Within rMS-RPBEl, barium aluminum niobate in Fm-3m, No. 225 ([111] axis strained uniaxially by +1.2%) is found to have a cell volume per atom of 13.0 Å3/atom. Within r2SCAN+D3(BJ), KB2BiO6 in R-3, No. 148 (remark: doubtful) is found to have an orientationally averaged effective hole mass (harmonic average) of 4.058 m₀. BaSrCaFeSe6 in F-43m, No. 216 was studied in r2SCAN+rVV10 (remark: doubtful: it includes the strain energy of another functional's geometry), where its ΔEf equals -1.20 eV atom⁻¹. Within DFT-r2SCAN, K4Sr4AsPBi2 in I4mm, No. 107 is found to have a ΔEf of -0.87 eV atom⁻¹.